DFT results

rhombohedral ordered Mg$_{0.4}$Zn$_{0.6}$Se$_{0.4}$Te$_{0.6}$ [R3m]; GGA-PBEsol; reciprocal of the direction-averaged inverse hole effective mass 0.261 m₀; Hill-averaged shear modulus G$_{H}$ 17.95 GPa; Hill Young's modulus E$_{H}$ 47.84 GPa; elastic constant C$_{11}$ 77.75 GPa; elastic constant C$_{12}$ 34.17 GPa
rhombohedral Ba$_{4}$N$_{2}$HI [R$\bar{3}$m]; r²SCAN+D3(BJ)-ATM; reciprocal of the direction-averaged inverse hole effective mass 1.341 m₀
orthorhombic Al$_{5}$BiAs$_{2}$Se$_{3}$ [Pmm2]; GGA-PBEsol; reciprocal of the direction-averaged inverse hole effective mass 0.206 m₀; Hill-averaged shear modulus G$_{H}$ 21.82 GPa; Hill Young's modulus E$_{H}$ 56.13 GPa; highest Gamma-point phonon wavenumber of the calculated cell 401.7 cm^-1; energy of mixing ΔE$_{mix}$ (reference states: Al$_{5}$As$_{3}$Se$_{3}$ and Al$_{5}$Bi$_{3}$Se$_{3}$, both in space group Pmm2) 16.32 meV/atom; Poisson's ratio (Voigt–Reuss–Hill average) 0.286
monoclinic Ag$_{2}$CdSiSeTe$_{3}$ [Cm]; mBJ (remark: doubtful); reciprocal of the direction-averaged inverse hole effective mass 0.637 m₀
rhombohedral Ag$_{3}$VS$_{3}$Se [R3m]; rMS-RPBEl; reciprocal of the direction-averaged inverse hole effective mass 0.720 m₀
monoclinic B$_{2}$Al$_{2}$PAs$_{3}$ [Cm]; mTASK; reciprocal of the direction-averaged inverse hole effective mass 0.325 m₀
tetragonal ordered Cd$_{0.6}$Zn$_{0.4}$Se$_{0.2}$Te$_{0.8}$ [I$\bar{4}$m2]; GGA-PBEsol; reciprocal of the direction-averaged inverse hole effective mass 0.150 m₀; Hill-averaged shear modulus G$_{H}$ 17.16 GPa; Hill Young's modulus E$_{H}$ 45.84 GPa; elastic constant C$_{11}$ 74.03 GPa; elastic constant C$_{12}$ 26.19 GPa
monoclinic ordered InP$_{0.8}$Sb$_{0.2}$ [Cm]; r²SCAN (remark: doubtful); reciprocal of the direction-averaged inverse hole effective mass 0.118 m₀
tetragonal Y$_{3}$Sc$_{2}$Al$_{2}$N$_{7}$ [I4/mmm]; v2-sregTM; reciprocal of the direction-averaged inverse hole effective mass 0.362 m₀
monoclinic As$_{2}$OSe$_{2}$ [C2/m]; r²SCAN+D3(BJ) (remark: doubtful); reciprocal of the direction-averaged inverse hole effective mass 0.631 m₀
cubic InPO$_{4}$ [F$\bar{4}$3m]; HSE (remark: doubtful); reciprocal of the direction-averaged inverse hole effective mass 4.043 m₀
trigonal RbCsPtC$_{2}$ [P3m1]; r²SCAN (remark: doubtful); reciprocal of the direction-averaged inverse hole effective mass 0.361 m₀